DFT-PBE gives trigonal lead magnesium selenide Pb2MgSe3 (P-3m1) a formation enthalpy of -0.76 eV/atom.
DFT-r2SCAN gives orthorhombic GeSb2Se2Te2 (Imm2) a formation enthalpy of -0.08 eV/atom.
PW91 predicts that tetragonal lead germanide PbGe (I-4m2) has a formation enthalpy of 0.28 eV/atom.
DFT-PBE gives monoclinic manganese tin tantalum oxide MnSnTa2O8 (C2/m) a formation enthalpy of -2.23 eV/atom.
PET-MAD-S 1.6 (machine-learned potential) predicts that TaV2NbSi4 (Pmmm) has a formation enthalpy of -0.24 eV/atom.
revPBE gives monoclinic ordered Hf0.5Zr0.5O2 (Pc) (remark: doubtful: it includes the strain energy of another functional's geometry) a formation enthalpy of -3.24 eV/atom.
MACE-MPA-0 (machine-learned potential) predicts that PtRu3Ge2Si2 (Amm2) has a formation enthalpy of -0.32 eV/atom.
MACE-MPA-0 (machine-learned potential) gives orthorhombic K2OsCl4Br2 (Imm2) a formation enthalpy of -1.21 eV/atom.
DFT-PBEsol predicts that TaWRu (Amm2) has a formation enthalpy of -0.05 eV/atom.
SCAN gives WSiC2 (P63mc) (remark: doubtful: it includes the strain energy of another functional's geometry) a formation enthalpy of 0.34 eV/atom.
revPBE gives hexagonal BaAlAsO3F2 (P-62c) (remark: doubtful: it includes the strain energy of another functional's geometry) a formation enthalpy of -2.29 eV/atom.
DFT-PBEsol gives rhombohedral ordered SnSSe0.25Te0.75 (R3m) a formation enthalpy of -0.27 eV/atom.